DFT results

crystal	case	functional	remark	result
single Br atom on free-standing graphene, divacancy with 4 rim C → N substitutions	at the penetration transition state	r2SCAN+rVV10	within the noise	harmonic vibrational frequency of the guest, 3rd highest, sheet atoms fixed, negative = imaginary -77 cm^-1
grain boundary diffusion of Li along the Σ5 (310)[001] symmetric tilt grain boundary in fcc Rh	-	RPBE	the same calculation in r2SCAN missed its lab check	E_m(Li_Rh–V_Rh) along [001] 1.06 eV; E_m(Li_Rh–V_Rh) along [1-30] 1.10 eV
Mo(CO)6 at Si-terminated MoSi2(112) (tetragonal polymorph) precovered by 8.5 CO per nm²	surface cell area 1.65 nm²	rev-vdW-DF2	the surface itself rearranges; the layer rearranges into a lower form than its reference; an adsorbed state may be short-lived; may include a further rebuilding of the surface; the layer is metastable	nearest-neighbour Mo_ads–Si_surf distance 2.81 Å; nearest-neighbour O_ads–Si_surf distance 1.70 Å; nearest-neighbour C_ads–Si_surf distance 1.86 Å; longest Mo-C bond length in the adsorbate 2.30 Å; longest C-O bond length in the adsorbate 1.40 Å
Zn adatom on free-standing O-doped 1H-MoSe2 monolayer (one upper-face Se replaced by O)	adsorbed state for incidence from below	r2SCAN+rVV10	-	QTAIM charge of Zn 0.07 e; atomic moment of zinc by Hirshfeld analysis 0.00 μB; total spin magnetic moment 0.0 μB; shortest Zn-Se distance 3.31 Å
aqueous cleavage of the Ti-N bond of Ti(OOH)(OH)2-NHTi(OH)3 (a cluster model of titanium nitride in peroxide) by HF	3 additional explicit water molecules, 1 M etchant, pathway in which the metal first binds the incoming group	r2SCAN-D4/SMD//B3LYP-D4	this method missed its lab check; the change with temperature is unreliable; the metal has fewer neighbors than in many solids, so may react far more easily than its film; the metal may hold too few waters; ωB97M-V's barriers on metals are below measured ones; forms with a further bridge, which can be much lower, were left out	log10 of the pseudo-first-order Eyring rate constant per bond in s⁻¹ at 80 °C and 1 mol/L etchant 10.7
aqueous conversion of [Co(C2HO4)(H2O)5]²⁺ (octahedral, singlet, ligand bound by 1 carboxyl O, protonated at carboxyl O) to [Co(C2H2O4)(OH)(H2O)3]²⁺ (octahedral, quintet, ligand bound by 2 carboxyl O, protonated at carboxyl O ×2)	balanced by liquid water; ligand, in any protonation state: oxalate	PBE0-D3(BJ)/SMD//B3LYP-D4 with no outer waters	not checked against measurements	standard ΔG at 25 °C 16.7 kJ/mol
wet-etch reaction in which HF in water breaks the Si-Si bond of silicon modeled as a SiF3-Si(OH)3 cluster	explicit solvation by 3 further H2O, 1 mol dm⁻³ etchant, by an associative mechanism	r2SCAN-D4/SMD//B3LYP-D4	this method missed its lab check; the change with temperature is unreliable	log10 of the pseudo-first-order Eyring rate constant per bond in s⁻¹ at 80 °C and 1 mol/L etchant -2.4
m-WO3(001), initially bare, θ(HCl) = 3.7 nm⁻²	1.08 nm² surface cell	r2SCAN+rVV10	from a provisional projection	avg. ICOHP (W–O back bonds, intact), before modification, surface W binding 1 added Cl -7.78 eV; mean ICOHP per intact W–O back bond in the modified surface, surface W carrying 1 added Cl -7.23 eV
SiO2(101) (α-cristobalite, 4.9 single silanols/nm²)	band of the bend of OH bonded to Hf and Si (mixed with the Si-O stretch of OH bonded to Si; bend of OH bonded to Si; the higher in wavenumber of 2 such; 2 modes per cell) at the reacting site before the step Hf-O-H* + InMe3 → Hf-O-InMe2* + CH4 (earlier: HfCl4 binds at O-H and loses Cl as HCl, then H2O replaces the grafted group's Cl with OH, releasing HCl (three times)), cell area 1.6 nm²	DFT (PBEsol)	such values missed their lab check in r2SCAN+rVV10	intensity-weighted ⟨ν̃_harm⟩ 972 cm^-1
a-Si:H (10% H, H12Si108 cell)	reaction Si-Si + CH3OH → Si-OCH3 + H-Si of one molecule with one Si-Si bond, single site chosen for low TS energy: bond length 2.47 Å, attacked Si bound to 4 Si, leaving Si bound to 4 Si at 102°, 104° and 135° to the reacting bond	PBE0-D3(BJ) on r2SCAN+rVV10 geometries	not checked against measurements; a learned potential made the glass; other bonds change too; some cells of the glass have a lower form	energy of the pre-reaction complex relative to the gas-phase molecule and the bare glass -0.61 eV
2H-aluminum nitride	complex formed by Hf on the Al site and the H interstitial (Hf_Al–H_i), charge 0, atom: Hf with 1 H at 1.85 Å and 4 N at 2.04 to 2.11 Å, part of the defect	r2SCAN ΔSCF	such values missed their lab check, which had only other elements; the frozen core may make Hf's shifts 10 to 20% too large	Hf 4f core-level shift with respect to Hf_Al in the +1 charge state -0.90 eV; Hf 4f initial-state CLS vs. Hf_Al (q = +1) -0.87 eV; core-hole screening contribution to the Hf 4f binding-energy shift with respect to substitutional Hf_Al with charge +1 -0.03 eV
CH2CH2I/Ir(111) with 1.9 EtCp nm⁻² preadsorbed	surface cell area 1.61 nm²	r2SCAN+rVV10//rev-vdW-DF2	the same calculation in rev-vdW-DF2 missed its lab check on clean surfaces; the clean surface's cell may differ in width	change in adsorption energy relative to the clean surface (positive = weaker binding) 0.34 eV